First-principles data

compound & system & method & remark & result \\
\hline
bare IrO$_{2}$(110) surface & etch step CCl4(g) → CCl3 (on 1 Ir) + Cl (on 1 Ir), where the CCl3 is held only through its Cl, with no bond from its C to the surface (CCl4 breaking its C-Cl bond), periodic surface cell, 1.20 nm² in area & transition-state theory on r2SCAN+rVV10 & not checked against measurements & log10 of the first-order rate constant in s⁻¹ for reaction of the adsorbed reactant at 25 °C 9.9; log10 of the first-order rate constant in s⁻¹ for reaction of the adsorbed reactant at 250 °C 11.3; log10 of the first-order rate constant in s⁻¹ for reaction of the adsorbed reactant at 600 °C 12.1 \\
OH-terminated α-cristobalite SiO$_{2}$(101) with 4.9 OH nm⁻² as single silanols & reaction O-GaMe2* + MeNH2 → O-GaMe(NHMe)* + CH4 (co-reactant's ligand exchange; following O-H* + GaMe3 → O-GaMe2* + CH4; the grafted Ga is bonded to one O and one OH of the surface), simulation box cross-sectional area: 1.63 nm2 & transition-state theory on HSE06-D3(BJ)//r2SCAN+rVV10 with a ωB97M-V cluster correction & r2SCAN+rVV10 missed its lab check on barriers & log10 of the first-order rate constant in s⁻¹ for barrier crossing from the adsorbed state at 100 °C -6.4; log10 of the first-order rate constant in s⁻¹ for barrier crossing from the adsorbed state at 200 °C -2.5; log10 of the first-order rate constant in s⁻¹ for barrier crossing from the adsorbed state at 300 °C 0.1; log10 of the first-order rate constant in s⁻¹ for barrier crossing from the adsorbed state at 400 °C 1.8 \\
clean Si(111)-2×2 with adatoms & reaction Si3H8(g) → SiH(SiH3)2* + H* (dissociative adsorption; SiH(SiH3)2 goes to the Si adatom and H to the Si rest atom) at an adatom and the nearest rest atom (bare Si and bare Si), 1.54 nm² cell & transition-state theory on r2SCAN+rVV10 & this method missed its lab check on barriers & log10 of the first-order rate constant in s⁻¹ for barrier crossing from the adsorbed state at 800 °C 9.4; log10 of the first-order rate constant in s⁻¹ for barrier crossing from the adsorbed state at 1000 °C 9.8 \\
hydroxylated monoclinic ZrO$_{2}$(-111), with 4.5 bridging OH per nm² & reaction O-Zr(NMe2)3* → O-ZrH(NMe2)2* + MeN=CH2 (β-hydride elimination; following O-H* + Zr(NMe2)4 → O-Zr(NMe2)3* + HNMe2; the grafted Zr is bonded to two O of the surface), simulation box cross-sectional area: 1.33 nm2 & transition-state theory on rev-vdW-DF2//r2SCAN+rVV10 & not checked against measurements; the products lie above the transition state & base-10 logarithm of the rate constant in s⁻¹ for crossing the activation barrier at 100 °C -10.7; base-10 logarithm of the rate constant in s⁻¹ for crossing the activation barrier at 200 °C -5.8; base-10 logarithm of the rate constant in s⁻¹ for crossing the activation barrier at 300 °C -2.6; base-10 logarithm of the rate constant in s⁻¹ for crossing the activation barrier at 400 °C -0.3 \\
otherwise passivated Si(110):H surface & reaction PH2* + H* → PH* + H2(g) (elimination from an adsorbed fragment; the group's H leaves with the other site's H) at two bonded surface atoms (Ge-PH2 and Ge-H), simulation box cross-sectional area: 1.25 nm2 & transition-state theory on r2SCAN+rVV10 & not checked against measurements & base-10 logarithm of the rate constant in s⁻¹ for crossing the activation barrier at 400 °C -1.1; base-10 logarithm of the rate constant in s⁻¹ for crossing the activation barrier at 600 °C 2.5; base-10 logarithm of the rate constant in s⁻¹ for crossing the activation barrier at 800 °C 4.7; base-10 logarithm of the rate constant in s⁻¹ for crossing the activation barrier at 1000 °C 6.2 \\
hydroxylated rutile-phase SnO$_{2}$(110) bearing 4.7 terminal and 4.7 bridging OH groups per nm² & reaction O-H* + SnCl2 → O-SnCl* + HCl (first ligand exchange), slab model with a 1.29 nm² lateral cell & transition-state theory on rev-vdW-DF2//r2SCAN+rVV10 & r2SCAN+rVV10 missed its lab check on barriers; a lower path may exist; other bonds change too; sensitive to the slab's thickness; the products lie above the transition state & log₁₀ of the first-order rate constant for reaction from the adsorbed state, in s⁻¹, at 100 °C 1.5; log₁₀ of the first-order rate constant for reaction from the adsorbed state, in s⁻¹, at 200 °C 3.9; log₁₀ of the first-order rate constant for reaction from the adsorbed state, in s⁻¹, at 300 °C 5.4; log₁₀ of the first-order rate constant for reaction from the adsorbed state, in s⁻¹, at 400 °C 6.6 \\
Ge(001)-(2×1), bare except at the reaction site & reaction Si2H5* → SiH2* + SiH3* (decomposition of an adsorbed fragment; the group's SiH3 moves to a surface Ge atom that is bonded to its site, and its Si atom bonds to a surface Ge atom that is bonded to its site) at neighbouring atoms of two dimers in one row (Ge-Si2H5 and Ge-H), slab model with a 2.56 nm² lateral cell & transition-state theory on r2SCAN+rVV10 & this method missed its lab check on barriers; a state with two lone dangling bonds may have a lower, spin-polarized form & log₁₀ of the first-order rate constant for barrier crossing at 300 °C, in s⁻¹ 8.3; log₁₀ of the first-order rate constant for barrier crossing at 400 °C, in s⁻¹ 9.0; log₁₀ of the first-order rate constant for barrier crossing at 500 °C, in s⁻¹ 9.5 \\
hydroxylated Al$_{2}$O$_{3}$(0001) of the α phase, with 15.3 bridging OH groups per nm² & reaction O-Al(iBu)2* + H2O → O-Al(iBu)(OH)* + isobutane (co-reactant's ligand exchange; following O-H* + Al(iBu)3 → O-Al(iBu)2* + isobutane; the grafted Al is bonded to one O and one OH of the surface), simulation box cross-sectional area: 1.37 nm2 & transition-state theory on rev-vdW-DF2//r2SCAN+rVV10 & r2SCAN+rVV10 missed its lab check on barriers & log10 of the first-order rate constant in s⁻¹ for barrier crossing from the adsorbed state at 300 °C 5.7; log10 of the first-order rate constant in s⁻¹ for barrier crossing from the adsorbed state at 400 °C 6.6 \\
NH$_{2}$/NH-terminated β-Si$_{3}$N$_{4}$(0001) (6.0 and 6.0 nm⁻², respectively) & reaction N-Zr(NMe2)3* + NH3 + NH3 → N-Zr(NH2)(NMe2)2* + HNMe2 + NH3 (co-reactant's ligand exchange; following N-H* + Zr(NMe2)4 → N-Zr(NMe2)3* + HNMe2; the grafted Zr is bonded to one NH and one NH2 of the surface), simulation box cross-sectional area: 1.50 nm2 & transition-state theory on r2SCAN+rVV10 & this method missed its lab check on barriers; the products lie above the transition state & log10 of the first-order rate constant in s⁻¹ for barrier crossing from the adsorbed state at 100 °C 1.3; log10 of the first-order rate constant in s⁻¹ for barrier crossing from the adsorbed state at 200 °C 3.4; log10 of the first-order rate constant in s⁻¹ for barrier crossing from the adsorbed state at 300 °C 4.7; log10 of the first-order rate constant in s⁻¹ for barrier crossing from the adsorbed state at 400 °C 5.7 \\
hydroxylated hexagonal La$_{2}$O$_{3}$(0001) with a surface OH concentration of 10.0 × 10¹⁴ cm⁻² & reaction O-H* + O-La(OH)2* → (O)2La(OH)* + H2O (condensation; following O-H* + LaCp3 → O-La(C5H5)2* + CpH and then O-La(C5H5)2* + H2O → O-La(C5H5)(OH)* + CpH and then O-La(C5H5)(OH)* + H2O → O-La(OH)2* + CpH; the grafted La is bonded to one O and two OH of the surface), slab model with a 1.20 nm² lateral cell & transition-state theory on r2SCAN+rVV10 & not checked against measurements; the products lie above the transition state & log₁₀ of the first-order rate constant for barrier crossing at 100 °C, in s⁻¹ 3.7; log₁₀ of the first-order rate constant for barrier crossing at 200 °C, in s⁻¹ 5.3; log₁₀ of the first-order rate constant for barrier crossing at 300 °C, in s⁻¹ 6.3; log₁₀ of the first-order rate constant for barrier crossing at 400 °C, in s⁻¹ 7.0 \\
RuAl(110) with 1.0 Br per nm² on its terrace & etch step *RuBr + *Br → RuBr2(g) (the Ru is an adatom, and takes Br from the terrace), periodic surface cell, 1.00 nm² in area & transition-state theory on rev-vdW-DF2//r2SCAN+rVV10 & not checked against measurements; a higher saddle may lie on the way; its electronic state is in doubt; r2SCAN+rVV10's magnetism here may be an artefact; the products lie above the transition state & log10 of the barrier-crossing rate constant in s⁻¹ at 25 °C 2.0; log10 of the barrier-crossing rate constant in s⁻¹ at 250 °C 6.4; log10 of the barrier-crossing rate constant in s⁻¹ at 600 °C 8.7 \\
zinc-blende ZnS(110) with one H$_{2}$S per top-layer Zn, one third dissociated into SH and H & etch step *Zn + *SH + HCl(g) + H2O(g) → *Zn-Cl + H2O(g) + H2S(g) (HCl turning SH into H2S, with H2O as the proton's relay), periodic surface cell, 1.22 nm² in area & transition-state theory on rev-vdW-DF2//r2SCAN+rVV10 & not checked against measurements; the reference surface relaxed to a lower form & log10 of the first-order rate constant in s⁻¹ for reaction of the adsorbed reactant at 25 °C 3.6; log10 of the first-order rate constant in s⁻¹ for reaction of the adsorbed reactant at 250 °C 8.1; log10 of the first-order rate constant in s⁻¹ for reaction of the adsorbed reactant at 600 °C 10.5 \\